crystal; symmetry; system; functional; remark; result
iridium; Fm-3m; free-standing 1.11 nm thick (111) film, 5 atomic layers, with 7.8 N atoms/nm² adsorbed in an ordered layer on the top face, 300 K, current along [1-21]; r²SCAN; "not checked against measurements; the adsorbed layer is unstable against desorbing as molecules; for the clean film: its moments are unsure"; ratio to the clean film's ballistic conductance (along the same crystal direction) 0.866
AlMe2Cl adsorbed on fluorinated bixbyite Y2O3(111), with 9.3 F per nm²; -; coverage 0.52 per nm², intact; r2SCAN+rVV10; one of several forms of this termination; "deformation energy of the surface 0.49 eV; deformation energy of the adsorbate 0.65 eV; interaction energy of the deformed adsorbate and surface -3.80 eV; nonlocal dispersion term of the adsorption energy -0.36 eV"
loss of one H atom from adsorbed H2O to the Rh(111) surface, leaving OH* and H*, at an oxygen precoverage of 11.9 atoms per nm²; -; 1.01 nm² cell; rev-vdW-DF2; -; "O-H distance in the transition state (breaking bond) 1.67 Å; magnitude of the transition state's imaginary frequency (rigid slab) 529 cm-1; net Bader charge on the adsorbate in the transition state -0.24 e; zero-point correction to the forward barrier -0.20 eV"
ZnSe; F-43m; slip by 1/2[1-10] on (111), in the shuffle set, with 2×10²⁰ free electrons per cm³; r²SCAN; -; slip vector length 4.007 Å
adsorbate-free Ru(0001); -; "C atom (bonded to 3 H and Si; one of 3 alike) of intact adsorbed SiMe3(OMe), coverage 0.99 per nm²"; PBEsol ΔSCF on r2SCAN+rVV10 geometries; "its lab check passed, but had no case like this; the hole is probably overscreened in this small cell; a charge-transfer final state, so the main line may lie higher"; core-level C 1s binding energy (from the Fermi level, calibrated to one measured line) 285.01 eV
gaseous Sn(O2CH)2; -; name: bis(formato)tin; B2GP-PLYP-D3(BJ)//ωB97X-D3(BJ); not checked against measurements; "vertical ionization energy 9.76 eV; adiabatic ionization energy 9.35 eV; adiabatic electron affinity (the anion is rearranged) 1.01 eV; anion vertical detachment energy (the anion is rearranged) 1.91 eV"
TiN(111) with a complete O monolayer at the would-be N positions and 1/3 ML of H bound to O; -; "C atom (in C6H19N2Si, which has no bond to the surface; bonded to 3 H and Si; C-Si 1.87 Å) of reacted SiMe2(NMe2)2 (turned into C6H19N2Si (with H from the slab, with no bond to the surface)), coverage 1.08 per nm²"; r2SCAN ΔSCF on r2SCAN+rVV10 geometries; "not checked against measurements; an idealized termination; other products may be lower; a charge-transfer final state, so the main line may lie higher"; "core-level C 1s binding-energy shift (relative to C bonded to 3 H and Si in gaseous SiMe2(NMe2)2, after adding the adsorbate-free surface's work function) 0.29 eV; final-state (screening) part of the C 1s shift (relative to C bonded to 3 H and Si in gaseous SiMe2(NMe2)2, after adding the adsorbate-free surface's work function) -1.63 eV"
amorphous InGaZnO4 with 6.9 OH/nm²; -; "reaction O-AlMe(OiPr)* + H2O → O-Al(OH)(OiPr)* + CH4 (co-reactant's ligand exchange; following O-H* + AlMe2(OiPr) → O-AlMe(OiPr)* + CH4; the grafted Al is bonded to two O of the surface), 1.16 nm² cell"; RPBE//r2SCAN+rVV10; "r2SCAN+rVV10 missed its lab check on barriers; one patch of a glass that a learned potential made"; "activation barrier (from the adsorbed state) 1.09 eV; transition-state energy (relative to the separated reactants) 0.85 eV; reverse barrier (from the adsorbed products) 2.03 eV"
wz-ZnO:Li,Sc with 16.7% Li and 16.7% Sc as percentages of all cation sites; -; stress-free, one quasi-random Zn32Li8Sc8O48 cell; LDA; not checked against measurements; "static permittivity perpendicular to c (at fixed strain) 9.27; static permittivity along c (at fixed strain) 13.80"
gallium arsenide; -; substitutional Hf on the Ga site (HfGa); r2SCAN with HSE06 band edges; this method missed its lab check; "highest stable charge 1 e; lowest stable charge 0.00 e"
CuAu I; -; (101) top surface, current along [010], single crystal with fully diffuse surfaces; RPBE + a Boltzmann size-effect model; "not checked against measurements; its bulk resistivity comes from a calculation that missed its lab check; the lattice has imaginary phonons at 295 K in one or more functionals"; "square-wire resistivity at 295 K (5 nm wide) 17.0 μΩ cm; square-wire resistivity at 295 K (10 nm wide) 10.7 μΩ cm; square-wire resistivity at 295 K (20 nm wide) 7.17 μΩ cm"
gas-phase ligand exchange Hf(N(CH3)2)4 + BH3 → HfH(N(CH3)2)3 + BH2N(CH3)2; -; -; ωB97X-D3(BJ); -; "transition-state entropy at 298 K and 1 bar (relative to the separated reactants, singlet path, step 2 of 2) -173.6 J/(mol K); zero-point contribution to the transition-state enthalpy (relative to the separated reactants, singlet path, step 2 of 2) 21.4 kJ/mol"
H⁺ release by C5H6N⁺ in water to form its conjugate base C5H5N; -; ligand, in any protonation state: pyridine; PBE0-D3(BJ)/SMD//B3LYP-D4 with no outer waters and a literature proton hydration energy; "the same calculation in ωB97M-V/SMD missed its lab check; the method's mean absolute error on like measurements is 3.8 log units"; pKa at 25 °C 5.8
amorphous indium gallium zinc oxide with an atomic ratio of In:Ga:Zn = 5:1:3; -; "Ga atom (bonded to 4 O; 2.92 Å from the defect) at an O vacancy holding two H (charge +2; as one H on metal and a hydroxyl; the missing O was bonded to 3 In and 1 Ga; nearest metals Ga at 1.8 Å, In at 2.3 Å, In at 2.3 Å, In at 2.3 Å and In at 3.5 Å)"; r²SCAN; "such values missed their lab check; a learned potential made the glass"; "quadrupole coupling C_Q of ⁷¹Ga 7.6 MHz; field-gradient asymmetry η 0.16"
4H-silicon carbide; P63mc; substitutional Cu on the Si site (CuSi), 4H polytype, charge 0, spin 3/2, on the hexagonal site of Si, about C3v symmetry, nucleus: C with 4 Si at 1.88 to 1.90 Å, 4.77 Å from the atom with the most spin, mean of 3 alike; PBEsol on HSE06 geometries; -; "isotropic ¹³C hyperfine coupling a 2.79 MHz; axial ¹³C hyperfine coupling b (A∥ = a + 2b) 1.13 MHz; net spin on the atom (in its Voronoi cell) 0.031 electrons"
otherwise adsorbate-free GaN(11-20) surface; -; "reaction NH2* → NH* + H* (decomposition of an adsorbed fragment; the group's H moves to a surface N atom that is three or more bonds from its site, and its N atom bonds to a surface Ga atom that is two bonds from its site) at two bonded surface atoms (Ga-NH2 and N-H), 1.14 nm² cell"; r2SCAN+rVV10; -; "H-N distance at the transition state (a bond that the reaction forms) 1.15 Å; N-Ga distance at the transition state (a bond that the reaction forms) 2.26 Å; N-H distance at the transition state (a bond that the reaction breaks) 1.49 Å; lower bound on the transition state's imaginary frequency 702 cm-1"